First-principles data

1. dried amorphous SiO2 surface with strained, exposed Si and a free OH density of 1.4 nm⁻², C atom (in C6H10; bonded to 2 C, and to Si of the surface) of reacted 3-hexyne (inserted into a surface Si-O bond), surface coverage 0.69 nm⁻²: r²SCAN on r²SCAN+rVV10 geometries (remark: one small patch, and a learned potential made the glass; the surface is metastable, as it has a lower form; other products may be lower) Bader charge of C (ground state) -0.63 e, Bader charge of C (with the core hole, counting its charge) -1.47 e, adsorbate's gain of Bader electrons with the core hole (which overstates the charge transfer) 0.31